First-principles data

La3RhCu (P21/c) by DFT (r2SCAN) -> 3d orbital population per Cu atom (occupied states) 9.7, Cu 3d-band center vs. E_F (occupied states) -3.27 eV
Cd4AsTe2I (I-42m) by r2SCAN+rVV10 -> 4d orbital population per Cd atom (occupied states) 10, Cd 4d-band center vs. VBM (occupied states) -8.22 eV, 4s orbital population per As atom (occupied states) 1.8, As 4s-band center vs. VBM (occupied states) -9.94 eV, 4p orbital population per As atom (occupied states) 4.6, As 4p-band center vs. VBM (occupied states) -1.40 eV
tetragonal HfGeAs (P4/nmm, no. 129) by DFT (r2SCAN) -> 4p orbital population per As atom (occupied states) 3.6, As 4p-band center vs. E_F (occupied states) -2.75 eV
rhombohedral La2Mg3Al (R-3m, no. 166) by DFT (r2SCAN) -> 5d orbital population per La atom (occupied states) 2.7, La 5d-band center vs. E_F (occupied states) -1.27 eV, 4f orbital population per La atom (occupied states) 0.1, La 4f-band center vs. E_F (occupied states) -0.75 eV, 3p orbital population per Al atom (occupied states) 2.8, Al 3p-band center vs. E_F (occupied states) -1.78 eV
RaN (C2/m) by r2SCAN+rVV10 -> 2p orbital population per N atom (occupied states) 4.2, N 2p-band center vs. VBM (occupied states) -2.44 eV
monoclinic ZnVO(SeO3)2 (P21/c, no. 14) by r2SCAN+U -> 2p orbital population per O atom (occupied states) 4.8, O 2p-band center vs. VBM (occupied states) -3.86 eV
cubic perovskite rubidium cadmium fluoride by DFT (r2SCAN) -> 4p orbital population per Rb atom (occupied states) 6.0, Rb 4p-band center vs. VBM (occupied states) -8.20 eV, 4d orbital population per Cd atom (occupied states) 9.9, Cd 4d-band center vs. VBM (occupied states) -5.21 eV, 2p orbital population per F atom (occupied states) 5.8, F 2p-band center vs. VBM (occupied states) -2.03 eV
orthorhombic Gd2Co2Hg (Cmmm, no. 65) by DFT (r2SCAN) -> 5d orbital population per Gd atom (occupied states) 2.4, Gd 5d-band center vs. E_F (occupied states) -2.13 eV, 4f orbital population per Gd atom (occupied states) 7.0, Gd 4f-band center vs. E_F (occupied states) -5.34 eV, 3d orbital population per Co atom (occupied states) 7.8, Co 3d-band center vs. E_F (occupied states) -2.32 eV